* HfSiC2 in P3m1, trigonal: r2SCAN meta-GGA min. optical phonon freq. at Γ (imag. as negative) 37.94 cm⁻¹
* CdO in Fm-3m, cubic, ε = +1.6% along [110], all other strain components zero: GGA-PBE min. optical phonon freq. at Γ (imag. as negative) 211.2 cm⁻¹
* SnSiO4 in Cmmm, orthorhombic: GGA-PBE min. optical phonon freq. at Γ (imag. as negative) 142.3 cm⁻¹
* Mg2CdZnO4 in P4mm, tetragonal, ε = +1.6% along [110], all other strain components zero: GGA-PBEsol min. optical phonon freq. at Γ (imag. as negative) 81.70 cm⁻¹
* TiAl3O6 in R3: SevenNet-l3i5 (machine-learned potential) min. optical phonon freq. at Γ (imag. as negative) 233.3 cm⁻¹
* PbF2 in Fm-3m: r²SCAN+rVV10 min. optical phonon freq. at Γ (imag. as negative) 123.3 cm⁻¹
* zinc-blende FeN in F-43m, +1.5% biaxial strain in the (001) plane: GGA-PBE min. optical phonon freq. at Γ (imag. as negative) 619.6 cm⁻¹
* HfSnO4 in Cmmm, orthorhombic, under biaxial strain of -2.25% in the (001) plane, other dimensions fixed: GGA-PBEsol min. optical phonon freq. at Γ (imag. as negative) 55.69 cm⁻¹, average high-frequency dielectric constant 4.442